Calculated properties

Q: What does rVV10 give for Sc2SiGeS6 (R3)?
A: The elastic constant C33 is 39.99 GPa, the elastic constant C44 is 8.84 GPa and the Poisson's ratio (Hill average) is 0.263.